Compound  Space group  Case  Theory  Remark  Result
PtNi7  P-6m2  -2.4% biaxial strain in the (0001) plane  MEAM (force field)  -  strain energy 18.98 meV/atom; average in-plane stress (σxx + σyy)/2 (tensile > 0) -11.76 GPa
ordered Ge0.5Sn0.5S0.5Te0.5  R3m, No. 160  strained +1.8% in shear between [11-20] and [0001]  PBEsol  -  strain energy 0.964 meV/atom; shear stress τ 0.672 GPa
ramsdellite TiO2  -  +2.4% axial strain in the [001] direction  r²SCAN+D3(BJ)  -  strain energy 1.602 meV/atom; σ_uniaxial (tensile > 0) 1.930 GPa
Y3Cu2Pd2Ga4  Cm, No. 8  +3% biaxial strain parallel to (001)  SevenNet-0 (machine-learned potential)  -  strain energy 7.265 meV/atom; average in-plane stress (σxx + σyy)/2 (tensile > 0) 2.102 GPa
ferberite (FeWO4)  P2/c, No. 13  under biaxial strain of +2.25% in the (001) plane, other dimensions fixed  MACE-MPA-0 (machine-learned potential)  -  strain energy 10.27 meV/atom; average in-plane stress (σxx + σyy)/2 (tensile > 0) 5.807 GPa
In4P2BiSb  Pmm2  -0.5% uniaxial strain along [100]  MACE-MPA-0+D3(BJ) (machine-learned potential)  -  strain energy 0.090 meV/atom; σ_uniaxial (tensile > 0) -0.189 GPa
NpFe2Si2  I4/mmm, No. 139  +3% biaxial strain parallel to (001)  MACE-MPA-0 (machine-learned potential)  -  strain energy 16.45 meV/atom; average in-plane stress (σxx + σyy)/2 (tensile > 0) 5.948 GPa
Hg3Zn4Te7  R3m, No. 160  under biaxial strain of -4.5% in the (0001) plane, other dimensions fixed  r2SCAN  -  strain energy 45.95 meV/atom; average in-plane stress (σxx + σyy)/2 (tensile > 0) -5.677 GPa
HfTaC2  R-3m, No. 166  -2% biaxial strain parallel to (10-10)  r2SCAN  doubtful  strain energy 20.09 meV/atom
Ru2AgCu3  Amm2  +3% uniaxial strain along [001]  PET-OMat-S (machine-learned potential)  -  strain energy 4.340 meV/atom; σ_uniaxial (tensile > 0) 3.227 GPa
Sn4SO7  R3, No. 146  strained +4.5% in shear between [0001] and [1-100]  PET-OMat-S+D3(BJ) (machine-learned potential)  -  strain energy 6.030 meV/atom; shear stress τ 3.419 GPa
Ba5SnS6  C2/m, No. 12  -3% biaxial strain parallel to (100)  PET-OMat-S (machine-learned potential)  -  strain energy 13.09 meV/atom; average in-plane stress (σxx + σyy)/2 (tensile > 0) -2.231 GPa
SrB2S4  R-3  +3% biaxial strain in the (0001) plane  MACE-MPA-0 (machine-learned potential)  -  strain energy 11.20 meV/atom; average in-plane stress (σxx + σyy)/2 (tensile > 0) 2.445 GPa
Bi3SbS3  P21/m, No. 11  -2% biaxial strain parallel to (100)  PBEsol  -  strain energy 5.974 meV/atom; average in-plane stress (σxx + σyy)/2 (tensile > 0) -1.536 GPa
Zr5Ge3  P63/mcm, No. 193  +2% biaxial strain parallel to (0001)  PET-MAD-S 1.6 (machine-learned potential)  -  strain energy 13.24 meV/atom; average in-plane stress (σxx + σyy)/2 (tensile > 0) 5.174 GPa
RhCo6  C2/m, No. 12  under biaxial strain of +1.5% in the (001) plane, other dimensions fixed  PET-OMat-S (machine-learned potential)  -  strain energy 6.680 meV/atom; average in-plane stress (σxx + σyy)/2 (tensile > 0) 6.121 GPa
AuIn2  Pnma, No. 62  -1.6% biaxial strain parallel to (100)  r2SCAN  -  strain energy 3.420 meV/atom; average in-plane stress (σxx + σyy)/2 (tensile > 0) -1.466 GPa
CeNi2P2  I4/mmm, No. 139  -1.6% biaxial strain parallel to (100)  r2SCAN  -  strain energy 7.164 meV/atom; average in-plane stress (σxx + σyy)/2 (tensile > 0) -5.030 GPa
In2BiS4  Imma, No. 74  +4.5% axial strain in the [010] direction  PET-MAD-S 1.6 (machine-learned potential)  doubtful: it relaxed to a cell whose proportions differ from the given one's by over 8%  strain energy 5.756 meV/atom; σ_uniaxial (tensile > 0) 1.905 GPa
ordered InP0.2As0.8  Imm2, No. 44  +1.5% biaxial strain parallel to (100)  PET-OMat-S (machine-learned potential)  -  strain energy 4.177 meV/atom; average in-plane stress (σxx + σyy)/2 (tensile > 0) 1.503 GPa
TiHf2VO8  C222, No. 21  under biaxial strain of +2% in the (100) plane, other dimensions fixed  CHGNet 0.3.0 (machine-learned potential)  -  strain energy 10.76 meV/atom; average in-plane stress (σxx + σyy)/2 (tensile > 0) 6.577 GPa
Fe2Co3Cu3  P-4m2  +1% uniaxial strain along [110]  EAM (force field)  -  strain energy 0.436 meV/atom; σ_uniaxial (tensile > 0) 1.079 GPa
ordered Ba0.75Sr0.25Mg  P4/mmm, No. 123  +1.5% axial strain in the [001] direction  r2SCAN  doubtful  strain energy 0.646 meV/atom
HfTi2PtSe8  P2/m, No. 10  strained +1.2% in shear between [100] and [010]  r²SCAN+rVV10  -  strain energy 0.441 meV/atom; shear stress τ 0.499 GPa
IrPtGe2Si2  R-3m, No. 166  +2.4% biaxial strain parallel to (0001)  PBEsol  doubtful  strain energy 9.940 meV/atom
ordered Ba0.375Sr0.625TiO3  P4/mmm, No. 123  +1.5% biaxial strain parallel to (110)  r2SCAN  -  strain energy 5.871 meV/atom; average in-plane stress (σxx + σyy)/2 (tensile > 0) 5.346 GPa
LaIn2BiSe4  P2/m  +2.4% biaxial strain in the (010) plane  MACE-MPA-0 (machine-learned potential)  -  strain energy 6.557 meV/atom; average in-plane stress (σxx + σyy)/2 (tensile > 0) 1.355 GPa
Li2MnSiSe4  I-42m, No. 121  under biaxial strain of +2.25% in the (001) plane, other dimensions fixed  PET-OMat-S (machine-learned potential)  -  strain energy 6.515 meV/atom; average in-plane stress (σxx + σyy)/2 (tensile > 0) 1.886 GPa
MnCu2TeO6  R3, No. 146  under biaxial strain of +1.5% in the (0001) plane, other dimensions fixed  MACE-MPA-0 (machine-learned potential)  -  strain energy 5.267 meV/atom; average in-plane stress (σxx + σyy)/2 (tensile > 0) 4.843 GPa
Cu2CrSiSe4  Pmn21, No. 31  under biaxial strain of +3.6% in the (100) plane, other dimensions fixed  PET-OMat-S (machine-learned potential)  -  strain energy 21.98 meV/atom; average in-plane stress (σxx + σyy)/2 (tensile > 0) 4.145 GPa
NaLaTi2O6  P4/mmm, No. 123  -0.8% axial strain in the [110] direction  PBEsol  -  strain energy 0.611 meV/atom; σ_uniaxial (tensile > 0) -2.103 GPa
Ta2WB6  R-3m  -2% uniaxial strain along [11-20]  PET-OMat-S (machine-learned potential)  -  strain energy 5.074 meV/atom; σ_uniaxial (tensile > 0) -8.629 GPa